Computed values

According to PBEsol+D3(BJ), rock-salt KBr [Fm-3m, #225] (at 4 GPa) has a mean electron mass of 0.34 electron masses. Measurements on KBr (Fm-3m) at ambient pressure find an electron mass of 0.7 m_e (polaron mass, cyclotron resonance).
According to GLLB-SC, tetragonal MgGeO2 [P4mm, #99] (at 3 GPa) has a mean electron mass of 0.52 electron masses.
According to PBE+D3(BJ), CdPTe3 [C2/m] has a mean electron mass of 0.34 electron masses.
At the PBE level, monoclinic Ba3Pb3Ta4S16 [C2/m, #12] shows a mean electron mass of 1.00 electron masses.
According to PBEsol, GaAs (-1% biaxial strain in the (110) plane) has a mean electron mass of 0.03 electron masses. As measured, unstrained GaAs (F-43m) has an electron mass of 0.067 m_e (bulk).
At the LDA level, monoclinic ordered W0.75Mo0.25SeTe [Pm, #6] (remark: doubtful) shows a mean electron mass of 0.49 electron masses.
At the PBEsol level, monoclinic ordered In0.75Al0.25N [C2/m, #12] shows a mean electron mass of 0.12 electron masses.
At the PBE+D3(BJ) level, hexagonal ordered W0.5Mo0.5S2 [P-6m2, #187] (+3.6% shear strain between [1-100] and [0001]) (remark: doubtful) shows a mean electron mass of 0.55 electron masses.